DFT results

- N2 on Si(100)-(2×1) bearing a NH2–H pair on every dimer in the same-side (non-alternating) arrangement along the row, coverage 0.85 × 10¹⁴ cm⁻², molecular state: rev-vdW-DF2//r²SCAN+rVV10 (remark: not checked against measurements) binding energy to the surface (negative if bound) -0.10 eV
- SiH3(NMe2) adsorbed on bare α-quartz SiO2(0001), closed by siloxane bridges, coverage 0.70 × 10¹⁴ cm⁻², molecular state: HSE06-D3//r²SCAN+rVV10 (remark: not checked against measurements) binding energy to the surface (negative if bound) -0.50 eV